[HSE06] O vacancy holding one H in amorphous In-Ge oxide (In:Ge = 5:1), mean over 7 sites with 4 In around the site (remark: a learned potential made the glass; not checked against measurements; leaves out levels buried in the valence band; some of its traps are shallow in r2SCAN, and may ionise in a larger cell): ε_def − E_CBM (occupied Kohn-Sham level), q = -1 = -0.45 eV
[HSE06 (relaxed in HSE06)] O vacancy in amorphous In-Ga-Sn-Zn oxide (In:Ga:Sn:Zn = 2:1:1:2), mean over sites (remark: a learned potential made the glass; probably too shallow; leaves out levels buried in the valence band, so may be too shallow; some of its traps are shallow in r2SCAN, and may ionise in a larger cell): ε_def − E_CBM (occupied Kohn-Sham level), q = 0 = -1.22 eV
[HISS] O vacancy occupied by a single H atom in amorphous Ga-Sn-Zn-O (Ga:Sn:Zn = 1:2:4), mean over sites (remark: a learned potential made the glass; not checked against measurements; leaves out levels buried in the valence band, so may be too shallow; some of its traps are shallow in r2SCAN, and may ionise in a larger cell): ε_def − E_CBM (occupied Kohn-Sham level), q = -1 = -1.72 eV